First-principles data

AMSET (on r2SCAN's bands) predicts that Ba3InAsP2 in Cmce (light: sun, lifetime: 1, gap: HSE06, bands: semilocal) has a μn in the cell of 18.3 cm2/V·s and a μh in the photovoltaic cell of 10.2 cm2/V·s.